Th3Pd2Ga9 (Immm) by r²SCAN -> ρ 9.38 g/cm^3, decomposition energy (negative if stable) 52 meV per atom, cohesive energy (E_coh) 4.32 eV per atom, DOS at the Fermi level 0.35 per eV per atom
VTeI (F-43m) by r²SCAN -> magnetic moment per atom 0.67 μB per atom
TiMnNaF6 (P312) by r²SCAN -> average volume per atom 13.4 A^3/atom
PtCdGa (P4/nmm) by r²SCAN -> G-modulus 16 GPa, Young's modulus E 45.6 GPa
SnRhNb half-Heusler by r2SCAN+rVV10 -> magnetic moment per atom 0.00 μB per atom
Pb2Th4La2C (I4/mmm) by r2SCAN+rVV10 -> G-modulus 21 GPa, Young's modulus E 56 GPa
MoAl2O6 (P42/mnm) by r²SCAN -> ρ 4.73 g/cm^3, decomposition energy (negative if stable) 60 meV per atom, cohesive energy (E_coh) 6.03 eV per atom
AgBS3 (Cc) by r2SCANh -> magnetic moment per atom 0.00 μB per atom